Simulation summary

Crystal & Symmetry & System & Method & Result \\
\hline
C22H24S2 & P-1 & at 1.5 GPa & HSE06+D3 & maximum first-shell bond length around sulfur 1.733 Å; relative volume change -9.820 % \\
PdS$_{6}$Br$_{2}$ & P$\bar{1}$ & +0.5% uniaxial strain parallel to [001] & r²SCAN+rVV10 & maximum first-shell bond length around sulfur 2.296 Å; average transverse strain -0.185 % \\